First-principles data

bare (100) face of TiN, surface Ti atom (bonded to 5 N, and to S of the adsorbate; 0.1 Å below the adsorbate-free surface's top heavy atom) beside intact adsorbed H2S, surface coverage 0.86 nm⁻² by RPBE ΔSCF on r²SCAN+rVV10 geometries (remark: its lab check passed, but had no case like this) => ΔEB(Ti 2p3/2) relative to the substrate line 0.04 eV
clean C54-TiSi2(001), surface Ti atom (bonded to 8 Si, and to Cl of the adsorbate; level with the adsorbate-free surface's top heavy atom) beside intact adsorbed SiMe3Cl, surface coverage 0.64 nm⁻² by RPBE ΔSCF on r²SCAN+rVV10 geometries (remark: its lab check passed, but had no case like this; the thin slab distorts; the surface is metastable, as it has a lower form; at best metastable, as a reacted form is lower) => ΔEB(Ti 2p3/2) relative to the substrate line 0.52 eV
TiO2(110) (rutile, clean surface), surface Ti atom (bonded to 6 O; 1.1 Å below the surface's top heavy atom; one of 6 alike) by r²SCAN ΔSCF on r²SCAN+rVV10 geometries (remark: less sure for a transition metal in a compound) => ΔEB(Ti 2p3/2) relative to the substrate line -0.54 eV, initial-state term of ΔEB(Ti 2p3/2) relative to the substrate line -0.75 eV, final-state contribution to the Ti 2p3/2 core-level shift relative to the substrate peak 0.21 eV